Relaxed structures from a DFT study of Al on Zn's site next to Al on Zn's site in ZnTe (F-43m)

They can include metastable forms and reference structures, such as a clean host or a free molecule. Learned potentials proposed many of the starting structures, and made any amorphous part.

A periodic cell (Al2Te128Zn126, charge +2), relaxed in HSE06:
256
Lattice="-12.2927 12.2927 12.2927 12.2927 -12.2927 12.2927 12.2927 12.2927 -12.2927" pbc="T T T"
Zn 12.31 9.267 -9.193
Zn 9.261 12.316 -9.175
Te 7.68 7.68 -7.664
Te 10.757 10.757 -7.661
Zn 6.131 6.131 -6.127
Zn 12.284 6.155 -6.144
Zn 9.216 9.218 -6.118
Zn 6.147 12.286 -6.135
Te 7.683 4.608 -4.606
Te 13.822 4.616 -4.613
Te 10.756 7.683 -4.602
Te 16.895 7.687 -4.614
Te 7.68 10.756 -4.601
Te 4.611 13.827 -4.611
Te 7.683 16.899 -4.612
Zn 6.15 3.072 -3.067
Zn 12.282 3.079 -3.078
Zn 3.067 6.143 -3.065
Zn 9.216 6.145 -3.067
Zn 15.362 6.15 -3.08
Zn 6.141 9.215 -3.066
Zn 12.296 9.22 -3.067
Zn 3.076 12.289 -3.075
Zn 9.221 12.295 -3.067
Zn 6.147 15.364 -3.076
Zn 3.089 18.427 -3.089
Te 7.686 1.539 -1.535
Te 13.818 1.54 -1.536
Te 4.61 4.61 -1.536
Te 10.754 4.61 -1.535
Te 16.906 4.606 -1.536
Te 1.538 7.687 -1.536
Te 7.681 7.682 -1.535
Te 13.832 7.68 -1.536
Te 4.608 10.756 -1.536
Te 10.758 10.756 -1.536
Te 1.538 13.826 -1.536
Te 7.681 13.831 -1.537
Te 4.61 16.903 -1.537
Te 1.547 19.98 -1.537
Zn 6.159 0.005 0.005
Zn 12.279 -0.001 -0.001
Zn 3.088 3.086 0.017
Zn 9.219 3.076 0.003
Zn 15.361 3.068 -0.008
Zn 6.147 6.148 0.003
Zn 12.296 6.141 -0.004
Zn 0.013 6.168 0.015
Zn 3.076 9.223 0.002
Zn 9.221 9.218 -0.006
Zn 0.003 12.288 0
Zn 6.141 12.298 -0.007
Zn 3.068 15.37 -0.008
Zn 0.054 0.07 0.07
Te 7.686 -1.535 1.539
Te 13.818 -1.536 1.54
Te 4.616 1.54 1.54
Te 10.753 1.537 1.537
Te 16.918 1.528 1.528
Te 1.542 4.617 1.541
Te 7.683 4.614 1.54
Te 13.835 4.603 1.533
Te 19.974 4.608 1.53
Te -1.536 7.689 1.541
Te 4.611 7.686 1.539
Te 10.757 7.68 1.531
Te 1.539 10.756 1.541
Te 7.68 10.757 1.528
Te -1.537 13.822 1.537
Te 4.602 13.834 1.533
Te 1.525 16.915 1.534
Te -1.534 1.555 1.555
Zn 9.216 12.294 3.045
Zn 6.15 -3.067 3.072
Zn 12.282 -3.078 3.079
Zn 3.089 0.016 3.086
Zn 9.219 0.003 3.076
Zn 15.361 -0.008 3.068
Zn 0.023 3.101 3.101
Zn 6.153 3.079 3.079
Zn 12.296 3.066 3.066
Zn 18.446 3.074 3.074
Zn 9.226 6.146 3.068
Zn 15.374 6.139 3.064
Zn -3.067 6.152 3.074
Zn 3.081 6.156 3.081
Zn 0.004 9.224 3.079
Zn 6.147 9.226 3.063
Zn 12.305 9.205 3.053
Zn -3.077 12.287 3.075
Zn 3.069 12.3 3.07
Zn -0.009 15.364 3.066
Zn 6.132 15.381 3.055
Zn 3.072 18.449 3.064
Te 7.683 -4.607 4.608
Te 13.821 -4.613 4.616
Te 4.61 -1.536 4.61
Te 10.754 -1.535 4.61
Te 16.906 -1.536 4.606
Te 1.542 1.541 4.617
Te 7.683 1.54 4.614
Te 13.835 1.533 4.603
Te 19.974 1.53 4.608
Te -1.537 4.616 4.616
Te 4.614 4.616 4.616
Te 10.756 4.604 4.604
Te 16.907 4.604 4.604
Te 1.542 7.687 4.617
Te 7.681 7.69 4.612
Te 13.835 7.679 4.603
Te -1.539 10.755 4.61
Te 4.613 10.757 4.614
Te 10.757 10.755 4.588
Te -4.61 13.827 4.612
Te 1.529 13.833 4.604
Te 7.68 13.833 4.592
Te -1.538 16.916 4.597
Te 4.602 16.909 4.604
Te 1.525 19.979 4.599
Zn 6.132 -6.128 6.132
Zn 3.068 -3.065 6.143
Zn 9.216 -3.067 6.145
Zn 6.148 0.003 6.148
Zn 12.297 -0.004 6.141
Zn 9.226 3.068 6.146
Zn 15.374 3.064 6.139
Zn -6.139 6.141 6.141
Zn 6.153 6.146 6.146
Zn 12.316 6.119 6.119
Zn -3.073 9.217 6.144
Zn 9.261 9.196 6.102
Zn 12.31 12.246 6.12
Zn -6.142 12.287 6.148
Zn -0.011 12.298 6.141
Zn 6.107 12.348 6.108
Zn -3.079 15.37 6.143
Zn 3.051 15.384 6.129
Zn 9.171 15.388 6.125
Zn 12.284 -6.144 6.155
Zn 15.362 -3.08 6.15
Zn 0.013 0.015 6.168
Zn -3.067 3.074 6.152
Zn 3.081 3.081 6.156
Zn 0.003 6.154 6.154
Zn 3.068 9.228 6.152
Te 7.68 -7.664 7.68
Te 10.756 -4.602 7.683
Te 16.895 -4.614 7.687
Te 1.538 -1.536 7.687
Te 7.681 -1.535 7.682
Te 13.832 -1.536 7.68
Te -1.536 1.54 7.689
Te 4.611 1.539 7.686
Te 10.757 1.531 7.68
Te 1.542 4.617 7.687
Te 7.681 4.612 7.69
Te 13.835 4.603 7.679
Te -7.676 7.68 7.68
Te -1.54 7.683 7.683
Te 4.625 7.692 7.692
Te 10.759 7.665 7.665
Te -4.607 10.755 7.681
Te 1.526 10.756 7.68
Te 7.688 10.767 7.679
Te -7.679 13.828 7.685
Te -1.54 13.835 7.678
Te 4.587 13.835 7.678
Te 10.742 13.806 7.707
Zn 12.347 9.149 9.15
Zn 9.216 -6.118 9.219
Zn 6.141 -3.066 9.215
Zn 12.296 -3.067 9.22
Zn 3.076 0.002 9.223
Zn 9.222 -0.006 9.218
Zn 0.004 3.079 9.224
Zn 6.147 3.063 9.226
Zn 12.305 3.053 9.205
Zn -3.073 6.144 9.217
Zn 9.261 6.103 9.196
Zn 3.068 6.152 9.228
Zn -6.134 9.215 9.215
Zn -0.014 9.221 9.221
Zn 6.104 9.239 9.239
Zn -9.192 12.289 9.224
Zn -3.074 12.296 9.217
Zn 3.035 12.304 9.209
Al 9.181 12.304 9.209
Zn 6.107 15.405 9.165
Zn 12.31 -9.193 9.267
Te 7.688 13.834 10.746
Te 10.757 -7.661 10.758
Te 7.68 -4.601 10.756
Te 4.608 -1.536 10.756
Te 10.758 -1.536 10.757
Te 1.539 1.54 10.756
Te 7.68 1.528 10.757
Te -1.539 4.61 10.755
Te 4.613 4.614 10.757
Te 10.757 4.588 10.755
Te -4.607 7.681 10.755
Te 1.526 7.68 10.756
Te 7.688 7.679 10.768
Te -7.67 10.756 10.756
Te -1.542 10.756 10.756
Te 4.578 10.756 10.756
Te 10.739 10.756 10.756
Te -10.746 13.825 10.757
Zn 12.31 6.12 12.246
Zn 9.261 -9.175 12.317
Zn 6.148 -6.135 12.287
Zn 3.076 -3.075 12.289
Zn 9.222 -3.067 12.295
Zn 0.003 0 12.288
Zn 6.141 -0.006 12.298
Zn 9.216 3.045 12.295
Zn -3.077 3.075 12.287
Zn 3.069 3.07 12.3
Zn -6.142 6.148 12.287
Zn -0.011 6.141 12.298
Zn 6.107 6.107 12.348
Zn -9.192 9.223 12.289
Zn -3.074 9.217 12.296
Zn 3.035 9.208 12.304
Al 9.181 9.209 12.304
Zn 6.104 12.273 12.273
Te 4.612 -4.611 13.827
Te 1.538 -1.537 13.825
Te 7.681 -1.537 13.831
Te -1.537 1.537 13.822
Te 4.602 1.533 13.834
Te -4.609 4.612 13.827
Te 1.529 4.604 13.833
Te 7.68 4.591 13.833
Te -7.679 7.685 13.828
Te -1.54 7.677 13.835
Te 4.587 7.677 13.835
Te 10.742 7.706 13.807
Te 7.688 10.745 13.834
Te -10.746 10.757 13.825
Zn 6.148 -3.076 15.364
Zn 3.068 -0.008 15.37
Zn -0.009 3.065 15.364
Zn 6.131 3.055 15.381
Zn -3.079 6.142 15.37
Zn 3.051 6.129 15.384
Zn 9.171 6.125 15.388
Zn 6.107 9.164 15.406
Te 7.683 -4.612 16.899
Te 4.61 -1.537 16.903
Te 1.524 1.533 16.915
Te -1.538 4.597 16.916
Te 4.602 4.603 16.91
Zn 3.089 -3.089 18.427
Zn 3.071 3.064 18.449
Te 1.547 -1.537 19.98
Te 1.524 4.598 19.98

A periodic cell (Al2Te128Zn126), relaxed in HSE06:
256
Lattice="-12.2927 12.2927 12.2927 12.2927 -12.2927 12.2927 12.2927 12.2927 -12.2927" pbc="T T T"
Zn 12.3 9.228 -9.218
Zn 9.227 12.301 -9.218
Te 7.687 7.688 -7.674
Te 13.832 7.685 -7.682
Te 10.755 10.756 -7.686
Te 7.684 13.832 -7.682
Zn 6.143 6.143 -6.144
Zn 12.308 6.151 -6.134
Zn 9.227 9.227 -6.137
Zn 6.15 12.308 -6.134
Zn 12.289 12.29 -6.143
Te 7.681 4.611 -4.605
Te 13.84 4.61 -4.604
Te 4.611 7.682 -4.605
Te 10.758 7.681 -4.609
Te 7.681 10.759 -4.609
Te 4.609 13.84 -4.604
Zn 6.144 3.071 -3.07
Zn 12.305 3.077 -3.063
Zn 18.439 3.074 -3.074
Zn 3.07 6.145 -3.07
Zn 9.22 6.151 -3.071
Zn 15.369 6.156 -3.07
Zn 6.15 9.221 -3.071
Zn 12.292 9.23 -3.078
Zn 3.076 12.306 -3.063
Zn 9.229 12.292 -3.078
Zn 6.156 15.37 -3.07
Zn 3.074 18.439 -3.074
Te 7.684 1.536 -1.537
Te 13.838 1.534 -1.532
Te 4.604 4.605 -1.536
Te 10.76 4.613 -1.537
Te 16.903 4.613 -1.539
Te 1.536 7.685 -1.537
Te 7.684 7.685 -1.534
Te 13.833 7.694 -1.538
Te 4.613 10.761 -1.537
Te 10.76 10.76 -1.541
Te 1.534 13.839 -1.532
Te 7.693 13.834 -1.538
Te 4.612 16.904 -1.539
Zn 12.288 0.006 -0.003
Zn 18.435 0.006 0.003
Zn 3.063 3.064 -0.003
Zn 9.221 3.078 -0.004
Zn 15.371 3.078 0
Zn 21.507 3.073 -0.004
Zn 6.145 6.145 -0.004
Zn 12.298 6.156 -0.005
Zn 18.43 6.152 0.002
Zn 3.077 9.222 -0.004
Zn 9.228 9.229 -0.007
Zn 0.006 12.288 -0.003
Zn 6.156 12.299 -0.005
Zn 3.078 15.371 0
Zn 0.005 18.435 0.003
Zn 6.151 18.431 0.002
Zn 3.072 21.508 -0.004
Te 13.82 -1.532 1.539
Te 19.99 -1.524 1.527
Te 4.609 1.534 1.53
Te 10.755 1.541 1.534
Te 16.903 1.54 1.539
Te 1.534 4.61 1.53
Te 7.683 4.611 1.532
Te 13.833 4.616 1.532
Te 19.969 4.611 1.53
Te 4.61 7.684 1.532
Te 10.759 7.688 1.531
Te 16.894 7.686 1.541
Te 1.54 10.756 1.534
Te 7.688 10.76 1.531
Te 13.809 10.767 1.518
Te -1.532 13.821 1.539
Te 4.615 13.834 1.532
Te 10.767 13.81 1.518
Te 1.54 16.903 1.539
Te 7.685 16.894 1.541
Te -1.524 19.99 1.528
Te 4.61 19.969 1.53
Zn 12.281 -3.068 3.076
Zn 18.489 -3.003 3.114
Zn 3.07 0 3.066
Zn 9.215 0.004 3.068
Zn 15.366 0.006 3.072
Zn -0.001 3.071 3.066
Zn 6.146 3.072 3.065
Zn 12.3 3.078 3.064
Zn 18.441 3.076 3.076
Zn 3.072 6.147 3.065
Zn 9.222 6.152 3.063
Zn 15.356 6.153 3.083
Zn 0.004 9.215 3.068
Zn 6.151 9.222 3.063
Zn 12.293 9.228 3.069
Zn -3.068 12.282 3.076
Zn 3.077 12.301 3.064
Zn 9.227 12.294 3.069
Zn 0.005 15.367 3.072
Zn 6.152 15.356 3.083
Zn 3.076 18.441 3.076
Zn -3.004 18.489 3.114
Te 4.606 -1.551 4.589
Te 10.749 -1.53 4.609
Te 16.897 -1.519 4.629
Te 1.53 1.531 4.598
Te 7.68 1.536 4.604
Te 13.83 1.54 4.607
Te -1.552 4.607 4.589
Te 4.606 4.607 4.597
Te 10.766 4.617 4.594
Te 16.902 4.614 4.609
Te 1.535 7.681 4.604
Te 7.686 7.687 4.599
Te 13.813 7.685 4.621
Te -1.531 10.749 4.609
Te 4.616 10.766 4.594
Te 10.749 10.75 4.617
Te 1.539 13.83 4.607
Te 7.684 13.813 4.621
Te -1.52 16.898 4.629
Te 4.614 16.902 4.609
Te 13.796 -4.566 4.671
Te -4.566 13.797 4.671
Zn 6.148 -6.144 6.145
Zn 9.216 -3.073 6.145
Zn 6.137 -0.018 6.122
Zn 12.294 0.002 6.142
Zn 3.07 3.071 6.133
Zn 9.237 3.075 6.119
Zn 15.367 3.078 6.145
Zn -6.144 6.149 6.145
Zn -0.018 6.138 6.122
Zn 6.144 6.145 6.122
Zn -3.074 9.217 6.145
Zn 3.075 9.238 6.119
Zn 0.002 12.295 6.142
Zn 3.077 15.367 6.145
Zn 12.275 -6.153 6.169
Zn 3.07 -3.065 6.15
Zn 15.369 -3.05 6.181
Zn -3.065 3.07 6.15
Zn 12.267 6.154 6.167
Zn 9.213 9.214 6.159
Zn 15.359 9.216 6.151
Zn -6.153 12.276 6.169
Zn 6.153 12.267 6.167
Zn 12.28 12.281 6.159
Zn -3.05 15.369 6.181
Zn 9.215 15.359 6.151
Te 4.578 1.487 7.646
Te 1.486 4.579 7.646
Te 7.709 4.621 7.643
Te 4.621 7.71 7.644
Te 7.682 -7.682 7.683
Te 13.827 -7.688 7.687
Te 4.612 -4.606 7.679
Te 10.744 -4.607 7.694
Te 1.535 -1.532 7.682
Te 7.678 -1.537 7.676
Te 13.825 -1.519 7.7
Te -1.533 1.536 7.682
Te 10.758 1.54 7.674
Te -4.607 4.612 7.679
Te 13.828 4.615 7.679
Te -7.682 7.683 7.683
Te -1.538 7.679 7.676
Te 10.711 7.666 7.721
Te -4.608 10.745 7.693
Te 7.665 10.712 7.721
Te 13.818 10.745 7.692
Te 1.54 10.759 7.674
Te -7.688 13.828 7.687
Te -1.519 13.825 7.7
Te 4.614 13.829 7.679
Te 10.745 13.819 7.692
Zn 6.186 3.01 9.072
Zn 3.009 6.187 9.072
Zn 9.207 -6.143 9.228
Zn 6.134 -3.062 9.221
Zn 12.29 -3.072 9.223
Zn 9.225 -0.005 9.203
Zn 12.296 3.076 9.209
Zn -3.062 6.135 9.221
Zn -6.144 9.208 9.228
Zn -0.006 9.225 9.203
Zn 12.271 9.209 9.224
Zn -3.073 12.29 9.223
Zn 3.075 12.296 9.209
Zn 9.208 12.271 9.224
Zn 2.973 0.06 9.274
Zn 0.059 2.974 9.274
Zn 9.135 6.167 9.293
Zn 6.167 9.135 9.293
Te 4.582 4.582 10.494
Te 4.587 -1.522 10.738
Te 7.686 1.55 10.724
Te -1.522 4.588 10.738
Te 10.762 4.62 10.743
Te 1.549 7.686 10.724
Te 4.62 10.763 10.743
Te 10.752 -7.682 10.754
Te 7.672 -4.602 10.759
Te 10.752 -1.533 10.755
Te -4.602 7.672 10.759
Te 13.827 7.68 10.754
Te 10.716 10.717 10.768
Te -7.683 10.753 10.754
Te -1.534 10.753 10.755
Te 7.68 13.827 10.754
Te 1.642 1.643 10.862
Te 7.52 7.521 10.929
Zn 6.162 -0.011 12.233
Zn 0.056 0.057 12.191
Zn 9.268 3.047 12.247
Zn -0.012 6.163 12.233
Zn 3.046 9.269 12.247
Zn 12.289 -6.146 12.29
Zn 3.076 -3.058 12.299
Zn 9.213 -3.069 12.292
Zn -3.059 3.077 12.299
Zn 9.147 9.147 12.266
Zn -3.069 9.214 12.292
Zn -6.146 12.289 12.29
Zn 12.266 12.267 12.287
Al 5.739 5.74 12.668
Al 3.959 3.96 13.117
Te 10.754 -10.756 13.821
Te 10.752 -4.606 13.824
Te 7.673 -1.524 13.824
Te -1.525 7.674 13.824
Te -10.756 10.755 13.821
Te -4.606 10.752 13.824
Te 4.655 1.503 13.878
Te 7.789 4.568 13.893
Te 1.502 4.656 13.878
Te 4.567 7.79 13.893
Zn 9.21 -6.143 15.355
Zn 6.138 -3.069 15.362
Zn 3.021 -0.025 15.385
Zn -0.026 3.021 15.386
Zn 6.218 3.025 15.431
Zn -3.07 6.139 15.362
Zn 3.024 6.219 15.43
Zn -6.144 9.21 15.355
Te 7.679 -4.604 16.896
Te 4.603 -1.534 16.905
Te 1.534 1.535 16.925
Te -1.535 4.604 16.905
Te 4.615 4.616 16.88
Te -4.604 7.68 16.896
Zn 3.086 3.087 18.441
Zn 3.063 -0.006 21.515
Zn -0.006 3.064 21.515
Te 1.52 1.521 23.052

A periodic cell (Al2Te128Zn126, charge +2), relaxed in DD-r2SCAN (12.7% exact exchange):
256
Lattice="-12.2229 12.2229 12.2229 12.2229 -12.2229 12.2229 12.2229 12.2229 -12.2229" pbc="T T T"
Zn 12.242 9.212 -9.138
Zn 9.207 12.248 -9.122
Te 7.635 7.636 -7.621
Te 10.695 10.696 -7.618
Zn 6.096 6.097 -6.093
Zn 12.214 6.119 -6.108
Zn 9.163 9.166 -6.083
Zn 6.111 12.217 -6.1
Te 7.639 4.582 -4.58
Te 13.743 4.589 -4.586
Te 10.694 7.639 -4.576
Te 16.799 7.643 -4.587
Te 7.635 10.694 -4.575
Te 4.584 13.748 -4.585
Te 7.638 16.803 -4.586
Zn 12.211 3.061 -3.06
Zn 15.273 6.115 -3.062
Zn 12.225 9.168 -3.05
Zn 3.057 12.219 -3.057
Zn 6.112 15.277 -3.058
Zn 3.07 18.322 -3.071
Zn 6.115 3.055 -3.049
Zn 3.05 6.109 -3.047
Zn 9.163 6.11 -3.049
Zn 6.105 9.162 -3.049
Zn 9.168 12.224 -3.049
Te 1.538 1.525 -1.527
Te 7.641 1.53 -1.526
Te 13.739 1.531 -1.527
Te 19.861 1.538 -1.533
Te 4.583 4.583 -1.527
Te 10.692 4.584 -1.526
Te 16.808 4.581 -1.527
Te 1.528 7.643 -1.527
Te 7.636 7.638 -1.527
Te 13.752 7.636 -1.527
Te 4.581 10.695 -1.528
Te 10.696 10.695 -1.528
Te 1.528 13.747 -1.528
Te 7.636 13.752 -1.529
Te 4.583 16.807 -1.528
Te 1.538 19.865 -1.528
Zn 6.123 0.005 0.005
Zn 12.209 -0.001 -0.001
Zn 3.07 3.068 0.016
Zn 9.166 3.058 0.003
Zn 15.272 3.052 -0.007
Zn 0.012 6.132 0.014
Zn 6.112 6.113 0.003
Zn 12.225 6.106 -0.004
Zn 3.057 9.171 0.002
Zn 9.168 9.166 -0.006
Zn 0.002 12.217 0
Zn 6.105 12.228 -0.006
Zn 3.05 15.281 -0.008
Zn 9.163 15.28 -0.006
Zn 0.055 0.07 0.071
Te 1.538 -1.528 1.525
Te 7.641 -1.527 1.53
Te 13.739 -1.527 1.531
Te 19.861 -1.534 1.538
Te -1.526 1.545 1.546
Te 4.589 1.531 1.531
Te 10.691 1.528 1.528
Te 16.818 1.521 1.522
Te 1.532 4.59 1.532
Te 7.638 4.587 1.531
Te 13.755 4.578 1.525
Te 19.859 4.583 1.522
Te -1.528 7.645 1.532
Te 4.584 7.642 1.53
Te 10.695 7.636 1.523
Te 1.529 10.694 1.531
Te 7.635 10.696 1.519
Te -1.529 13.744 1.529
Te 4.576 13.755 1.524
Te 1.517 16.816 1.526
Zn 12.225 3.049 3.049
Zn 15.285 6.105 3.047
Zn 6.111 9.173 3.045
Zn 12.234 9.153 3.035
Zn 9.163 12.224 3.028
Zn -0.009 15.276 3.049
Zn 6.096 15.293 3.038
Zn 3.054 18.343 3.047
Zn 12.211 -3.06 3.061
Zn 6.115 -3.05 3.055
Zn 3.07 0.016 3.069
Zn 9.166 0.002 3.058
Zn 15.272 -0.008 3.052
Zn 0.021 3.083 3.083
Zn 6.117 3.061 3.061
Zn 18.339 3.058 3.058
Zn -3.05 6.117 3.057
Zn 3.062 6.12 3.063
Zn 9.172 6.11 3.05
Zn 0.002 9.171 3.062
Zn -3.06 12.217 3.058
Zn 3.05 12.229 3.052
Te 7.639 -4.581 4.582
Te 13.743 -4.587 4.589
Te 4.583 -1.528 4.583
Te 10.692 -1.527 4.584
Te 16.808 -1.527 4.581
Te 1.532 1.531 4.591
Te 7.638 1.53 4.587
Te 13.755 1.525 4.578
Te 19.859 1.522 4.584
Te -1.529 4.589 4.59
Te 4.587 4.588 4.589
Te 10.694 4.578 4.578
Te 16.809 4.579 4.579
Te 1.532 7.642 4.59
Te 7.636 7.645 4.584
Te 13.755 7.636 4.577
Te -1.531 10.694 4.584
Te 4.585 10.694 4.586
Te 10.695 10.694 4.562
Te -4.584 13.748 4.585
Te 1.52 13.754 4.579
Te 7.635 13.754 4.565
Te -1.53 16.817 4.573
Te 4.576 16.812 4.578
Te 1.517 19.864 4.574
Zn 6.096 -6.093 6.097
Zn 12.214 -6.108 6.119
Zn 15.273 -3.062 6.116
Zn 3.05 -3.048 6.109
Zn 9.163 -3.05 6.11
Zn 0.012 0.014 6.132
Zn 6.112 0.002 6.113
Zn 12.225 -0.004 6.106
Zn 9.173 3.05 6.11
Zn 15.285 3.047 6.105
Zn -3.05 3.057 6.117
Zn 3.062 3.062 6.12
Zn -6.105 6.106 6.106
Zn 0.002 6.119 6.119
Zn 6.116 6.11 6.11
Zn 12.244 6.084 6.085
Zn 9.207 9.142 6.066
Zn -3.057 9.165 6.109
Zn 3.049 9.175 6.116
Zn -6.108 12.217 6.113
Zn -0.012 12.228 6.107
Zn 12.242 12.178 6.083
Zn 6.07 12.277 6.071
Zn -3.062 15.282 6.109
Zn 3.033 15.296 6.095
Zn 9.119 15.303 6.088
Te 7.636 -7.621 7.636
Te 10.694 -4.576 7.639
Te 16.799 -4.587 7.643
Te 1.529 -1.528 7.644
Te 7.637 -1.527 7.638
Te 13.752 -1.527 7.636
Te -1.528 1.531 7.645
Te 4.584 1.529 7.642
Te 10.695 1.522 7.636
Te 1.532 4.589 7.642
Te 7.636 4.584 7.645
Te 13.755 4.577 7.636
Te -7.634 7.637 7.637
Te -1.532 7.639 7.639
Te 4.595 7.646 7.646
Te 10.697 7.622 7.622
Te -4.582 10.694 7.638
Te 1.516 10.695 7.637
Te 7.638 10.701 7.63
Te -7.636 13.75 7.641
Te -1.532 13.756 7.635
Te 4.561 13.756 7.634
Te 10.686 13.735 7.655
Zn 9.207 6.066 9.142
Zn 12.278 9.097 9.097
Zn 6.07 15.319 9.114
Zn 12.242 -9.138 9.213
Zn 9.163 -6.084 9.166
Zn 12.225 -3.05 9.168
Zn 6.106 -3.049 9.163
Zn 3.057 0.002 9.171
Zn 9.168 -0.006 9.166
Zn 6.111 3.044 9.173
Zn 12.234 3.035 9.153
Zn 0.002 3.061 9.171
Zn -3.057 6.109 9.165
Zn 3.049 6.115 9.175
Zn -6.1 9.163 9.163
Zn -0.014 9.168 9.168
Zn 6.065 9.184 9.184
Zn -9.14 12.22 9.171
Zn -3.058 12.225 9.165
Zn 3.017 12.234 9.156
Al 9.129 12.237 9.154
Te 10.695 -7.618 10.696
Te 7.635 -4.575 10.695
Te 4.581 -1.528 10.695
Te 10.696 -1.528 10.695
Te 1.529 1.531 10.694
Te 7.635 1.519 10.696
Te -1.531 4.583 10.694
Te 4.585 4.586 10.694
Te 10.695 4.562 10.694
Te -4.582 7.638 10.694
Te 1.516 7.636 10.695
Te 7.638 7.629 10.701
Te -7.627 10.695 10.695
Te -1.534 10.695 10.695
Te 4.551 10.695 10.695
Te 10.688 10.695 10.695
Zn 9.207 -9.122 12.248
Zn 6.111 -6.1 12.217
Zn 3.057 -3.058 12.22
Zn 9.168 -3.05 12.225
Zn 0.002 -0.001 12.218
Zn 6.106 -0.007 12.228
Zn 9.163 3.028 12.225
Zn 3.05 3.052 12.229
Zn -6.108 6.113 12.217
Zn -0.012 6.106 12.227
Zn 12.242 6.083 12.178
Zn -9.14 9.17 12.22
Zn -3.058 9.165 12.225
Zn 3.017 9.156 12.234
Al 9.129 9.153 12.237
Zn 6.065 12.206 12.206
Zn 6.07 6.071 12.276
Te 4.584 -4.585 13.749
Te 1.529 -1.528 13.747
Te -1.529 1.528 13.744
Te -4.584 4.585 13.748
Te -7.636 7.641 13.75
Te 10.686 7.655 13.735
Te 7.637 -1.529 13.752
Te 4.576 1.524 13.755
Te 1.52 4.578 13.754
Te 7.635 4.565 13.754
Te -1.532 7.634 13.756
Te 4.561 7.634 13.756
Zn 6.112 -3.058 15.277
Zn 3.05 -0.008 15.282
Zn -0.009 3.048 15.276
Zn 6.096 3.037 15.293
Zn -3.062 6.108 15.282
Zn 3.033 6.094 15.296
Zn 9.119 6.087 15.303
Zn 6.07 9.113 15.319
Te 7.638 -4.586 16.803
Te 4.583 -1.528 16.807
Te 1.517 1.526 16.816
Te -1.53 4.573 16.817
Te 4.576 4.578 16.813
Zn 3.07 -3.072 18.322
Zn 3.054 3.047 18.343
Te 1.538 -1.528 19.865
Te 1.517 4.574 19.865
